## FeAu2Ag6 (No. 12)
GGA-PBEsol results
crystal density: 12.46 g cm⁻³
mean nearest-neighbour distance: 2.780 angstrom
lattice parameter a: 12.38 angstrom
unit-cell parameter b: 3.967 angstrom
lattice constant c: 6.299 angstrom
interaxial angle β in the conventional cell: 109.1 deg

## Hf3SbN (No. 221)
r²SCAN results
crystal density: 12.67 g cm⁻³
mean nearest-neighbour distance: 2.408 angstrom
lattice parameter a: 4.447 angstrom
average Sb-site bond length (12 nearest neighbors): 3.145 angstrom